Calculated properties

HSE12 run on Ag2SnSbTe4 in P2/m finished: density of states within about 0.4 eV of the Fermi energy = 0.212 states/eV per atom